Relaxed structures from a DFT study of interstitial O next to interstitial O in InGaZnO4 (P2/m)

They can include metastable forms and reference structures, such as a clean host or a free molecule. Learned potentials proposed many of the starting structures, and made any amorphous part.

A periodic cell (Ga24In24O98Zn24, charge -2), relaxed in HSE06:
170
Lattice="-6.6269 -7.6318 8.5523 -6.6422 7.5823 -8.6074 -3.3892 -9.5682 -8.6349" pbc="T T T"
O -9.993 -1.968 -14.939
Ga -8.405 -2.975 -14.727
O -13.345 -5.784 -12.83
O -6.683 -5.746 -12.844
O -8.378 -2.923 -12.784
O -10.028 -0.097 -12.772
O -11.649 -2.93 -12.65
O -8.315 2.794 -12.669
O -10.009 -5.816 -12.608
In -8.344 -4.812 -11.693
In -11.673 -4.838 -11.641
In -10.016 -1.974 -11.603
In -6.678 -1.97 -11.622
In -8.343 0.894 -11.64
O -11.791 -6.74 -10.704
O -6.694 -3.876 -10.656
O -8.351 -1.018 -10.663
O -8.194 -6.644 -10.615
O -9.982 -3.875 -10.547
O -9.904 -7.664 -8.937
Zn -5.034 -6.722 -8.754
Zn -10.006 -9.58 -8.665
Zn -11.698 -6.796 -8.719
Zn -6.716 -3.894 -8.657
Zn -8.334 -0.98 -8.672
O -13.515 -7.78 -8.564
O -6.657 -7.779 -8.595
Ga -8.305 -6.789 -8.643
Zn -13.263 -3.93 -8.642
Ga -10.008 -3.833 -8.579
O -10.06 -1.905 -8.593
Ga -5.045 -1.005 -8.569
Ga -6.681 1.843 -8.592
Ga -8.322 4.684 -8.6
O -11.553 -4.852 -8.356
O -8.409 -4.885 -8.37
O -6.722 3.719 -8.436
O -4.987 -4.805 -8.284
O -6.645 -1.94 -8.27
O -8.284 0.948 -8.304
O -11.596 -7.548 -6.785
O -8.249 -7.057 -6.71
O -10.064 -3.574 -6.616
O -13.445 -9.715 -6.478
O -6.692 -9.668 -6.462
O -15.176 -6.782 -6.486
O -11.705 -0.969 -6.478
O -9.886 -9.527 -6.417
O -12.435 -6.425 -6.379
O -3.404 -3.896 -6.435
O -13.212 -3.809 -6.381
O -5.062 -1.017 -6.426
O -6.696 1.847 -6.44
O -8.321 4.665 -6.426
O -5 -6.69 -6.319
O -6.65 -3.855 -6.341
O -8.237 -0.911 -6.331
O -9.896 1.901 -6.318
O -4.964 4.728 -6.301
Ga -8.32 -10.515 -6.152
Zn -11.64 -10.454 -6.106
Zn -6.62 -7.756 -6.053
Ga -3.439 -7.678 -6.108
Zn -8.466 -4.874 -6.106
Ga -11.5 -4.762 -6.097
Ga -5.028 -4.806 -6.142
Ga -6.666 -1.969 -6.143
Zn -3.345 -1.95 -6.074
Ga -8.28 0.949 -6.061
Zn -5.026 -10.569 -6.024
Zn -13.657 -7.872 -5.98
Ga -9.88 -7.6 -5.951
Zn -9.977 -1.788 -6.038
Zn -5.01 0.923 -5.995
Zn -6.65 3.736 -5.937
O -10.076 -5.815 -5.588
O -8.343 -10.532 -4.197
O -5.009 -4.809 -4.2
O -6.659 -1.958 -4.212
O -13.299 -1.943 -4.224
O -9.982 -13.355 -4.147
O -11.631 -10.515 -4.107
O -9.986 -7.831 -4.063
O -13.304 -7.712 -4.061
O -6.691 -7.656 -4.077
O -11.752 -4.708 -4.113
O -9.956 -1.927 -4.077
O -3.317 -1.934 -4.097
O -11.601 0.918 -4.101
O -8.297 0.923 -4.145
O -8.235 -4.767 -4.04
O -4.998 0.961 -4.017
In -11.667 -12.438 -3.157
In -11.645 -6.697 -3.158
In -8.34 -12.433 -3.101
In -6.695 -9.573 -3.054
In -8.343 -6.701 -3.068
In -5.033 -6.698 -3.084
In -9.984 -3.867 -3.127
In -6.657 -3.835 -3.056
In -3.348 -3.849 -3.103
In -11.633 -1.003 -3.08
In -8.311 -0.994 -3.075
In -4.992 -0.991 -3.1
In -9.971 1.857 -3.073
In -3.3 1.891 -3.084
In -9.999 -9.624 -2.98
In -13.324 -3.851 -3.043
In -6.601 1.88 -2.767
O -11.666 -14.344 -2.185
O -6.716 -11.487 -2.051
O -10.02 -5.771 -2.094
O -3.383 -5.752 -2.068
O -11.643 -2.89 -2.068
O -5 -2.915 -2.083
O -6.658 -0.158 -2.067
O -8.398 -14.321 -2.021
O -10.004 -11.516 -1.953
O -8.333 -8.629 -2.033
O -5.061 -8.571 -1.972
O -13.304 -5.8 -1.975
O -9.976 -0.066 -1.975
O -3.311 -0.061 -1.999
O -11.669 -8.627 -1.939
O -6.661 -5.754 -1.94
O -8.333 -2.89 -1.941
O -1.705 -2.877 -1.945
Ga -8.415 -14.361 -0.062
Zn -8.316 -8.621 -0.067
Zn -9.996 -5.757 -0.11
Zn -3.338 -5.731 -0.084
Zn -11.637 -2.92 -0.103
Zn -4.979 -2.874 -0.097
Ga -3.301 -0.059 -0.051
Ga -10.006 -11.516 -0.002
Ga -5.034 -8.574 -0.026
Ga -6.679 -5.729 -0.013
Ga -8.329 -2.865 -0.011
Ga -10.01 -0.056 -0.026
O -10.005 -15.294 0.217
O -8.391 -12.483 0.177
O -10.054 -9.623 0.174
O -11.695 -6.753 0.185
O -5.065 -6.689 0.191
O -6.71 -3.845 0.18
O -8.375 -0.985 0.195
O -1.706 -1.033 0.18
O -6.604 -9.532 0.281
O -8.28 -6.659 0.292
O -9.919 -3.821 0.309
O -3.282 -3.801 0.319
O -11.605 -0.994 0.279
O -4.895 -0.956 0.278
O -6.706 -5.73 2.135
O -8.34 -2.862 2.127
O -8.253 -8.566 2.219
O -9.917 -5.716 2.251
O -4.903 -2.827 2.261
Ga -6.626 -9.538 2.438
Ga -8.298 -6.679 2.418
Ga -9.93 -3.82 2.422
Zn -8.261 -12.438 2.498
Zn -4.995 -6.633 2.524
Zn -6.639 -3.784 2.514
Ga -3.3 -3.801 2.485
O -8.293 -6.692 4.352
In -8.303 -8.601 5.465
In -6.627 -5.72 5.48
O -6.673 -7.638 6.486
Zn -6.645 -7.647 8.47

A periodic cell (Ga24In24O98Zn24), relaxed in HSE06:
170
Lattice="-6.6269 -7.6318 8.5523 -6.6422 7.5823 -8.6074 -3.3892 -9.5682 -8.6349" pbc="T T T"
O -9.981 -1.946 -14.929
Ga -8.37 -2.883 -14.731
O -13.344 -5.804 -12.833
O -6.732 -5.711 -12.784
O -8.361 -2.895 -12.792
O -10.006 -0.064 -12.793
O -10.002 -5.765 -12.699
O -11.652 -2.921 -12.685
O -8.306 2.802 -12.644
In -11.675 -4.847 -11.703
In -8.37 -4.801 -11.678
In -10.01 -1.967 -11.679
In -6.692 -1.951 -11.654
In -8.336 0.891 -11.659
O -11.707 -6.776 -10.729
O -6.727 -3.852 -10.665
O -8.37 -1.018 -10.662
O -8.392 -6.709 -10.559
O -10.013 -3.87 -10.57
Zn -11.65 -6.796 -8.751
Ga -13.364 -9.608 -8.666
Zn -5.064 -6.746 -8.653
Zn -13.275 -4.013 -8.716
Zn -6.705 -3.862 -8.689
Zn -8.341 -1.015 -8.683
Ga -15.003 -6.787 -8.64
Ga -8.377 -6.743 -8.61
Ga -10.005 -3.902 -8.63
Ga -11.661 -1.05 -8.624
Ga -5.03 -1.01 -8.586
Ga -6.698 1.853 -8.581
O -6.778 -7.73 -8.461
O -13.381 -7.734 -8.446
O -8.401 -4.864 -8.414
O -10.045 -2.022 -8.41
O -6.726 3.74 -8.407
O -9.957 -7.681 -8.319
O -11.555 -4.884 -8.342
O -5.044 -4.821 -8.277
O -6.638 -1.929 -8.282
O -8.286 0.922 -8.282
O -13.384 -9.635 -6.494
O -15.031 -6.811 -6.494
O -8.379 -6.761 -6.463
O -11.68 -1.065 -6.473
O -6.738 -9.599 -6.44
O -13.182 -4.039 -6.396
O -3.432 -4.027 -6.446
O -10.028 -3.918 -6.446
O -5.071 -1.007 -6.436
O -6.709 1.85 -6.434
O -8.354 4.695 -6.439
O -9.935 -9.571 -6.346
O -11.569 -6.778 -6.329
O -4.999 -6.736 -6.333
O -6.628 -3.825 -6.313
O -8.273 -0.96 -6.346
O -9.933 1.89 -6.345
O -4.966 4.82 -6.314
Zn -11.669 -10.52 -6.088
Ga -8.322 -10.521 -6.142
Zn -5.042 -10.525 -6.071
Zn -13.317 -7.708 -6.095
Ga -9.954 -7.706 -6.121
Ga -3.365 -7.663 -6.128
Ga -11.568 -4.923 -6.139
Ga -5.052 -4.861 -6.129
Zn -9.959 -1.972 -6.08
Ga -6.674 -1.936 -6.146
Ga -8.312 0.922 -6.144
Zn -6.708 -7.694 -6.007
Zn -8.327 -4.832 -6.038
Zn -3.563 -2.144 -5.998
Zn -4.98 0.941 -6.042
Zn -6.653 3.786 -6.047
O -8.34 -10.527 -4.199
O -9.954 -7.687 -4.178
O -11.627 -4.85 -4.21
O -5.012 -4.816 -4.199
O -13.168 -2.085 -4.22
O -6.666 -1.93 -4.206
O -8.312 0.91 -4.21
O -9.984 -13.353 -4.113
O -11.643 -10.506 -4.102
O -13.293 -7.677 -4.108
O -8.3 -4.822 -4.054
O -9.943 -1.94 -4.098
O -11.628 0.921 -4.104
O -4.947 0.959 -4.06
O -6.685 -7.645 -4.028
O -3.403 -1.994 -4.042
In -11.675 -12.428 -3.116
In -8.347 -12.434 -3.098
In -9.996 -9.587 -3.087
In -6.675 -9.577 -3.075
In -11.643 -6.74 -3.113
In -5.005 -6.7 -3.08
In -13.281 -3.898 -3.059
In -9.978 -3.852 -3.103
In -6.651 -3.828 -3.107
In -11.626 -1.009 -3.103
In -8.311 -0.988 -3.083
In -4.994 -0.97 -3.062
In -9.965 1.855 -3.109
In -6.64 1.877 -3.092
In -8.321 -6.7 -2.955
In -3.347 -3.852 -3.024
In -3.342 1.946 -2.966
O -11.696 -14.289 -2.062
O -6.701 -11.508 -2.091
O -10.059 -5.75 -2.1
O -11.635 -2.922 -2.081
O -5.03 -2.891 -2.063
O -6.667 -0.035 -2.083
O -8.341 -14.35 -1.983
O -10.003 -11.503 -1.983
O -8.348 -8.669 -2.044
O -11.644 -8.623 -1.97
O -13.3 -5.793 -1.968
O -3.365 -5.763 -2.047
O -6.568 -5.683 -1.968
O -8.307 -2.887 -1.972
O -1.671 -2.845 -1.956
O -9.969 -0.038 -1.977
O -3.295 -0.026 -1.977
O -5.01 -8.6 -1.948
O -8.29 -6.296 -0.167
Zn -8.33 -8.999 -0.124
Zn -3.335 -5.739 -0.065
Zn -10.154 -5.594 -0.126
Zn -11.662 -2.844 -0.111
Zn -4.957 -2.83 -0.094
Zn -6.628 -0.027 -0.096
Ga -10.055 -11.589 -0.043
Ga -6.545 -5.617 -0.032
Ga -8.318 -2.857 -0.037
Ga -1.688 -2.865 -0.018
Ga -3.323 -0.023 -0.033
O -8.404 -12.495 0.145
O -9.967 -15.284 0.24
O -10.13 -9.73 0.171
O -11.716 -6.751 0.183
O -5.054 -6.738 0.216
O -6.676 -3.762 0.189
O -8.354 -0.984 0.173
O -1.726 -0.99 0.221
O -6.54 -9.663 0.278
O -3.279 -3.796 0.292
O -9.944 -3.703 0.278
O -11.593 -0.917 0.263
O -4.916 -0.916 0.298
O -8.481 -7.314 0.81
O -6.715 -5.688 2.052
O -9.957 -5.579 2.198
O -8.342 -2.877 2.155
O -8.268 -9.35 2.262
O -4.893 -2.819 2.269
Zn -8.32 -12.462 2.541
Ga -6.461 -9.784 2.476
Zn -5.038 -6.691 2.526
Zn -6.623 -3.764 2.544
Ga -3.302 -3.811 2.471
Ga -9.97 -3.731 2.467
Ga -8.34 -6.45 2.575
O -8.303 -8.231 3.148
O -8.311 -6.376 4.471
In -8.307 -8.598 5.356
In -6.629 -5.686 5.578
O -6.702 -7.672 6.446
Zn -6.66 -7.635 8.438

A periodic cell (Ga24In24O98Zn24, charge +1, net moment 1 μB), relaxed in HSE06:
170
Lattice="-6.6269 -7.6318 8.5523 -6.6422 7.5823 -8.6074 -3.3892 -9.5682 -8.6349" pbc="T T T"
O -9.96 -1.937 -14.975
Ga -8.362 -2.889 -14.722
O -13.329 -5.784 -12.841
O -6.724 -5.746 -12.799
O -8.352 -2.923 -12.809
O -10.02 -0.089 -12.817
O -9.99 -5.783 -12.695
O -11.648 -2.926 -12.715
O -8.279 2.771 -12.569
In -11.669 -4.836 -11.705
In -8.355 -4.82 -11.677
In -10.01 -1.986 -11.694
In -6.683 -1.972 -11.666
In -8.364 0.832 -11.689
O -11.695 -6.748 -10.71
O -6.709 -3.884 -10.667
O -8.367 -1.052 -10.688
O -10.001 -3.891 -10.613
O -8.37 -6.716 -10.549
O -6.684 1.657 -10.436
Zn -13.309 -3.957 -8.779
Zn -11.662 -6.73 -8.723
Zn -5.039 -6.705 -8.683
Ga -10.017 -3.891 -8.675
Zn -6.686 -3.864 -8.685
Ga -11.591 -0.98 -8.707
Zn -8.336 -1.029 -8.7
Ga -13.326 -9.581 -8.585
Ga -6.736 -9.576 -8.572
Ga -8.375 -6.725 -8.604
Ga -5.036 -1.02 -8.599
O -10.029 -2.034 -8.535
Ga -6.688 1.782 -8.493
O -6.73 3.688 -8.499
O -13.382 -7.695 -8.402
O -6.76 -7.691 -8.403
O -11.59 -4.806 -8.395
O -8.413 -4.841 -8.403
O -9.969 -7.656 -8.312
O -4.97 -4.768 -8.278
O -6.637 -1.932 -8.302
O -8.318 0.893 -8.238
O -11.499 -1.007 -6.646
O -13.388 -9.623 -6.503
O -6.742 -9.6 -6.463
O -15.033 -6.741 -6.472
O -8.392 -6.737 -6.46
O -8.336 4.684 -6.462
O -9.949 -9.55 -6.361
O -13.188 -3.948 -6.425
O -10.072 -3.883 -6.408
O -3.379 -3.887 -6.397
O -5.113 -1.013 -6.418
O -6.718 1.846 -6.44
O -4.966 4.807 -6.354
O -11.582 -6.702 -6.336
O -4.966 -6.675 -6.344
O -6.615 -3.827 -6.33
O -8.266 -0.983 -6.315
O -9.937 1.876 -6.296
Ga -8.344 -10.529 -6.164
Ga -9.977 -7.676 -6.16
Zn -11.663 -10.536 -6.097
Zn -5.033 -10.517 -6.08
Zn -13.324 -7.668 -6.106
Zn -6.685 -7.654 -6.08
Ga -3.352 -7.632 -6.148
Zn -8.344 -4.802 -6.074
Ga -4.998 -4.801 -6.144
Ga -6.679 -1.954 -6.123
Ga -8.327 0.901 -6.125
Ga -11.604 -4.864 -6.039
Zn -9.923 -1.971 -5.979
Zn -3.532 -2.013 -5.959
Zn -5.002 0.917 -6.025
Zn -6.647 3.772 -6.01
O -12.504 -1.956 -4.526
O -8.351 -10.531 -4.228
O -9.983 -7.687 -4.219
O -5.006 -4.792 -4.199
O -6.651 -1.949 -4.177
O -8.287 0.91 -4.189
O -9.996 -13.392 -4.118
O -11.643 -10.531 -4.118
O -13.287 -7.697 -4.125
O -6.666 -7.644 -4.101
O -11.693 -4.845 -4.117
O -8.327 -4.782 -4.086
O -9.912 -1.915 -4.001
O -3.338 -1.916 -4.004
O -11.578 0.896 -4.04
O -4.964 0.938 -4.044
In -11.666 -12.446 -3.123
In -8.353 -12.439 -3.12
In -9.995 -9.593 -3.11
In -6.688 -9.565 -3.129
In -11.634 -6.778 -3.106
In -8.337 -6.703 -3.099
In -5.021 -6.697 -3.105
In -9.992 -3.857 -3.066
In -6.669 -3.847 -3.085
In -9.932 1.895 -3.103
In -6.634 1.879 -3.05
In -3.355 -3.861 -3.039
In -8.263 -0.986 -3.048
In -5.011 -0.982 -3.03
In -3.347 1.922 -3.019
In -1.774 -0.93 -2.921
In -11.484 -0.921 -2.841
In -13.329 -4.077 -2.708
O -11.692 -14.359 -2.113
O -6.71 -11.475 -2.127
O -8.352 -8.631 -2.112
O -10.018 -5.782 -2.089
O -3.38 -5.786 -2.06
O -8.343 -14.342 -1.99
O -9.999 -11.495 -2.005
O -11.641 -8.651 -1.987
O -5.022 -8.601 -2.001
O -6.667 -5.741 -1.997
O -11.673 -2.911 -2.049
O -5.03 -2.912 -2.049
O -6.651 -0.031 -2.04
O -8.304 -2.898 -1.938
O -1.752 -2.891 -1.855
O -9.856 0.034 -1.897
O -3.374 0.016 -1.883
Zn -8.384 -8.557 -0.161
Ga -10 -11.491 -0.067
Zn -9.996 -5.732 -0.112
Ga -6.68 -5.739 -0.068
Zn -3.355 -5.744 -0.079
Zn -5 -2.888 -0.072
Zn -6.632 -0.024 -0.055
Ga -8.356 -14.325 -0.044
Zn -11.634 -2.891 -0.047
Ga -8.317 -2.893 -0.008
O -8.397 -12.45 0.138
O -10.06 -9.626 0.138
O -5.084 -6.695 0.142
Ga -1.712 -2.887 0.074
O -9.953 -15.254 0.249
O -6.622 -9.508 0.231
O -11.672 -6.779 0.214
O -8.274 -6.619 0.236
O -6.712 -3.876 0.216
O -8.34 -1.014 0.219
O -1.728 -0.987 0.209
O -11.556 -0.932 0.204
O -9.923 -3.796 0.286
O -4.935 -0.955 0.333
O -3.31 -3.822 0.357
Ga -6.328 -9.706 2.089
O -8.73 -8.303 2.087
O -6.7 -5.776 2.191
O -9.974 -5.622 2.248
O -8.345 -2.904 2.159
O -4.918 -2.837 2.286
Ga -9.969 -3.764 2.448
Ga -8.362 -6.483 2.513
Zn -6.628 -3.821 2.526
Ga -3.316 -3.824 2.463
Zn -8.298 -12.4 2.607
Zn -5.004 -6.712 2.578
O -7.75 -8.852 2.931
O -8.345 -6.659 4.426
O -6.986 -9.96 4.614
In -6.629 -5.731 5.515
O -6.674 -7.685 6.491
Zn -6.643 -7.62 8.518

A periodic cell (Ga24In24O98Zn24, charge +2), relaxed in HSE06:
170
Lattice="-6.6269 -7.6318 8.5523 -6.6422 7.5823 -8.6074 -3.3892 -9.5682 -8.6349" pbc="T T T"
O -9.973 -1.927 -14.937
Ga -8.359 -2.86 -14.722
O -13.326 -5.812 -12.835
O -6.679 -5.749 -12.772
O -8.336 -2.887 -12.774
O -9.954 -0.079 -12.781
O -9.988 -5.78 -12.693
O -11.578 -2.978 -12.677
O -8.295 2.809 -12.642
In -11.647 -4.877 -11.67
In -8.351 -4.799 -11.722
In -9.975 -1.984 -11.642
In -6.68 -1.966 -11.621
In -8.327 0.886 -11.648
O -11.678 -6.795 -10.695
O -8.365 -6.723 -10.619
O -6.722 -3.892 -10.648
O -8.346 -1.023 -10.631
O -9.968 -3.904 -10.53
Ga -8.347 -6.73 -8.764
Ga -13.355 -9.593 -8.659
Zn -11.638 -6.764 -8.717
Zn -5.022 -6.72 -8.663
Zn -13.289 -3.949 -8.708
Zn -6.686 -3.874 -8.674
Zn -8.336 -1.02 -8.657
Ga -6.717 -9.603 -8.604
Ga -14.977 -6.766 -8.635
Ga -10.004 -3.903 -8.602
Ga -5.025 -1.032 -8.56
Ga -6.74 1.852 -8.576
O -13.357 -7.722 -8.434
O -6.792 -7.69 -8.363
O -10.058 -2.022 -8.378
O -6.701 3.735 -8.381
O -8.393 -4.916 -8.324
O -11.58 -4.845 -8.3
O -4.995 -4.792 -8.294
O -6.631 -1.948 -8.269
O -8.317 0.925 -8.269
O -9.878 -7.61 -8.224
O -6.72 -9.653 -6.488
O -13.365 -9.627 -6.479
O -15.007 -6.79 -6.49
O -11.694 -1.02 -6.475
O -8.355 4.69 -6.452
O -4.93 -6.69 -6.367
O -10.028 -3.899 -6.418
O -3.4 -3.943 -6.44
O -5.052 -1.043 -6.422
O -9.964 1.883 -6.353
O -6.739 1.853 -6.402
O -9.936 -9.542 -6.325
O -11.574 -6.737 -6.31
O -13.187 -3.942 -6.32
O -6.61 -3.834 -6.3
O -8.256 -0.962 -6.344
Ga -8.333 -10.534 -6.152
Zn -6.607 -7.722 -6.17
O -4.971 4.84 -6.233
Zn -5.012 -10.538 -6.05
Zn -13.31 -7.702 -6.09
Ga -9.967 -7.68 -6.131
Ga -3.331 -7.645 -6.11
Ga -11.584 -4.876 -6.123
Zn -8.322 -4.809 -6.085
Ga -5.006 -4.826 -6.123
Ga -6.668 -1.951 -6.123
Zn -9.969 -1.939 -6.106
Ga -8.342 0.919 -6.144
Zn -11.656 -10.493 -6.048
O -8.342 -6.787 -6.003
Zn -5.073 0.883 -5.999
Zn -6.652 3.791 -6.04
Zn -3.491 -2.083 -5.942
O -8.328 -10.555 -4.224
O -6.424 -7.79 -4.164
O -11.581 -4.863 -4.152
O -4.983 -4.804 -4.196
O -13.255 -2.002 -4.205
O -6.659 -1.93 -4.18
O -8.324 0.914 -4.206
O -10.001 -13.416 -4.116
O -11.626 -10.514 -4.062
O -13.307 -7.696 -4.102
O -10.039 -7.67 -4.113
O -9.952 -1.877 -4.121
O -4.936 0.928 -4.053
O -8.339 -4.786 -4.035
O -3.332 -1.924 -3.992
In -8.142 -6.832 -3.589
In -8.334 -12.451 -3.119
In -11.651 -12.442 -3.085
In -6.599 -9.651 -3.098
In -9.972 -9.6 -3.052
In -11.703 -6.761 -3.1
In -4.932 -6.723 -3.068
In -13.282 -3.883 -3.077
In -9.964 -3.757 -3.149
In -6.642 -3.836 -3.087
In -11.633 -0.974 -3.118
In -8.305 -0.964 -3.067
In -9.964 1.862 -3.099
In -6.649 1.866 -3.123
In -3.334 -3.851 -3.021
In -4.992 -0.978 -3.011
In -1.668 -1.003 -3.017
In -3.324 1.895 -3.015
O -8.236 -8.687 -2.183
O -11.705 -14.371 -2.096
O -6.677 -11.539 -2.081
O -6.557 -5.75 -2.07
O -11.636 -2.904 -2.107
O -5.015 -2.9 -2.055
O -6.659 -0.006 -2.058
O -8.325 -14.339 -1.98
O -9.974 -11.522 -1.982
O -13.289 -5.786 -1.959
O -3.338 -5.759 -2.033
O -8.327 -2.869 -1.976
O -9.98 -0.026 -1.975
O -11.635 -8.607 -1.943
O -4.979 -8.635 -1.926
O -1.659 -2.887 -1.911
O -3.312 0.005 -1.909
O -10.207 -5.553 -1.799
O -9.147 -6.46 -1.623
Zn -8.329 -8.799 -0.268
O -8.559 -6.269 -0.349
Ga -6.633 -5.639 -0.185
Zn -3.375 -5.737 -0.054
Zn -11.682 -2.809 -0.142
Zn -4.976 -2.849 -0.076
Zn -6.628 0.012 -0.069
Ga -10.006 -11.541 -0.031
Ga -5.037 -8.625 -0.005
Ga -1.686 -2.877 0.033
Ga -8.325 -2.828 -0.038
O -10.059 -9.669 0.123
O -6.719 -3.8 0.115
O -9.939 -15.261 0.226
O -8.376 -12.473 0.177
O -11.777 -6.775 0.248
O -5.131 -6.721 0.183
O -8.342 -0.961 0.165
O -1.71 -0.994 0.198
O -6.621 -9.588 0.325
Zn -10.34 -5.501 0.3
O -3.29 -3.798 0.309
O -11.574 -0.915 0.293
O -4.945 -0.923 0.311
O -9.966 -3.62 0.366
O -8.485 -7.903 1.544
O -6.821 -5.695 1.949
O -8.308 -2.846 2.169
O -9.971 -5.555 2.274
O -4.917 -2.842 2.256
Zn -8.306 -12.446 2.533
Ga -6.526 -9.674 2.464
O -8.284 -8.971 2.476
Zn -5.077 -6.651 2.489
Zn -6.627 -3.779 2.536
Ga -3.309 -3.817 2.468
Ga -9.953 -3.644 2.504
Ga -8.36 -6.401 2.635
O -8.302 -6.689 4.424
O -5.011 -6.636 4.478
In -6.609 -5.715 5.605
O -6.668 -7.656 6.504
Zn -6.641 -7.618 8.501

A periodic cell (Ga24In24O98Zn24, charge +1, net moment 1 μB), relaxed in HSE06:
170
Lattice="-6.6269 -7.6318 8.5523 -6.6422 7.5823 -8.6074 -3.3892 -9.5682 -8.6349" pbc="T T T"
O -9.981 -1.923 -14.951
Ga -8.367 -2.856 -14.736
O -13.334 -5.808 -12.849
O -6.687 -5.745 -12.786
O -8.344 -2.883 -12.789
O -9.962 -0.075 -12.796
O -9.997 -5.777 -12.708
O -11.585 -2.975 -12.692
O -8.303 2.812 -12.657
In -11.656 -4.874 -11.684
In -8.36 -4.795 -11.736
In -9.984 -1.98 -11.656
In -8.336 0.89 -11.661
In -6.688 -1.963 -11.635
O -11.688 -6.791 -10.707
O -6.731 -3.888 -10.66
O -8.375 -6.719 -10.631
O -8.355 -1.02 -10.643
O -9.977 -3.9 -10.542
Ga -8.356 -6.725 -8.776
Ga -13.363 -9.588 -8.671
Zn -11.646 -6.76 -8.73
Zn -5.031 -6.716 -8.675
Zn -13.298 -3.944 -8.721
Zn -6.696 -3.871 -8.687
Zn -8.345 -1.017 -8.67
Ga -6.726 -9.6 -8.616
Ga -14.985 -6.761 -8.648
Ga -10.012 -3.898 -8.615
Ga -5.033 -1.028 -8.574
Ga -6.749 1.855 -8.589
O -13.366 -7.717 -8.445
O -6.8 -7.686 -8.374
O -10.067 -2.018 -8.391
O -6.709 3.738 -8.394
O -8.402 -4.911 -8.335
O -11.589 -4.841 -8.312
O -5.004 -4.788 -8.306
O -6.64 -1.944 -8.283
O -8.326 0.928 -8.283
O -9.887 -7.606 -8.234
O -13.373 -9.622 -6.493
O -6.727 -9.65 -6.501
O -15.015 -6.785 -6.503
O -3.409 -3.939 -6.453
O -11.702 -1.015 -6.488
O -8.363 4.692 -6.466
O -4.938 -6.685 -6.38
O -10.037 -3.893 -6.431
O -8.265 -0.959 -6.359
O -5.06 -1.039 -6.437
O -9.973 1.886 -6.367
O -6.747 1.855 -6.419
O -9.944 -9.537 -6.338
O -11.583 -6.732 -6.323
O -13.197 -3.937 -6.334
O -6.618 -3.83 -6.314
Ga -8.342 -10.53 -6.166
Zn -6.615 -7.718 -6.185
Ga -8.35 0.922 -6.157
O -4.98 4.844 -6.248
Zn -11.663 -10.49 -6.062
Zn -5.02 -10.536 -6.065
Zn -13.317 -7.698 -6.104
Ga -9.975 -7.676 -6.144
Ga -3.339 -7.641 -6.124
Ga -11.593 -4.871 -6.137
Zn -8.33 -4.804 -6.1
Ga -5.015 -4.822 -6.136
Zn -9.978 -1.934 -6.119
Ga -6.676 -1.947 -6.136
Zn -6.66 3.794 -6.055
O -8.35 -6.782 -6.016
Zn -3.501 -2.079 -5.955
Zn -5.08 0.888 -6.012
O -8.335 -10.551 -4.237
O -6.43 -7.787 -4.179
O -11.591 -4.858 -4.167
O -4.992 -4.801 -4.209
O -13.263 -1.999 -4.219
O -6.667 -1.926 -4.193
O -8.332 0.917 -4.22
O -10.009 -13.412 -4.13
O -11.634 -10.51 -4.077
O -13.316 -7.693 -4.116
O -10.048 -7.665 -4.127
O -8.347 -4.78 -4.05
O -9.96 -1.871 -4.135
O -4.944 0.931 -4.067
O -3.34 -1.922 -4.006
In -8.149 -6.827 -3.603
In -9.973 -3.753 -3.165
In -11.66 -12.438 -3.098
In -8.343 -12.447 -3.132
In -9.98 -9.596 -3.067
In -6.608 -9.647 -3.113
In -11.713 -6.757 -3.115
In -4.941 -6.72 -3.081
In -13.29 -3.879 -3.09
In -6.651 -3.832 -3.1
In -11.641 -0.97 -3.13
In -8.313 -0.96 -3.08
In -9.972 1.866 -3.112
In -6.658 1.87 -3.136
In -3.343 -3.848 -3.034
In -5 -0.974 -3.024
In -1.677 -0.999 -3.029
In -3.332 1.899 -3.027
O -8.244 -8.681 -2.196
O -11.714 -14.366 -2.107
O -6.686 -11.535 -2.093
O -6.569 -5.748 -2.083
O -11.645 -2.901 -2.12
O -5.024 -2.897 -2.067
O -6.669 -0.002 -2.069
O -8.334 -14.335 -1.991
O -9.983 -11.516 -1.994
O -11.643 -8.603 -1.957
O -13.299 -5.782 -1.973
O -3.347 -5.756 -2.045
O -8.336 -2.866 -1.989
O -9.989 -0.022 -1.987
O -4.988 -8.631 -1.939
O -1.668 -2.884 -1.924
O -3.322 0.008 -1.921
O -10.218 -5.549 -1.812
O -9.16 -6.459 -1.635
O -8.572 -6.267 -0.36
Zn -8.337 -8.794 -0.281
Ga -6.643 -5.637 -0.198
Zn -11.692 -2.804 -0.155
Zn -3.385 -5.734 -0.066
Ga -8.333 -2.823 -0.051
Zn -4.985 -2.846 -0.087
Zn -6.637 0.017 -0.081
Ga -10.014 -11.536 -0.044
Ga -5.045 -8.621 -0.018
Ga -1.694 -2.873 0.021
O -10.067 -9.665 0.111
O -6.727 -3.797 0.101
O -9.948 -15.257 0.216
O -8.385 -12.468 0.166
O -11.786 -6.773 0.233
O -5.139 -6.718 0.169
O -8.35 -0.956 0.154
O -1.718 -0.991 0.186
O -6.63 -9.584 0.314
Zn -10.353 -5.494 0.286
O -3.299 -3.795 0.296
O -11.582 -0.911 0.282
O -4.954 -0.92 0.299
O -9.974 -3.615 0.352
O -8.495 -7.899 1.532
O -6.829 -5.692 1.932
O -8.315 -2.843 2.154
O -4.925 -2.839 2.241
O -9.98 -5.551 2.259
Zn -8.315 -12.442 2.52
Ga -6.534 -9.669 2.452
O -8.294 -8.969 2.461
Zn -5.086 -6.646 2.476
Zn -6.635 -3.777 2.522
Ga -3.317 -3.814 2.454
Ga -9.961 -3.641 2.491
Ga -8.368 -6.395 2.623
O -8.309 -6.687 4.412
O -5.019 -6.632 4.465
In -6.617 -5.711 5.592
O -6.675 -7.653 6.494
Zn -6.651 -7.614 8.489
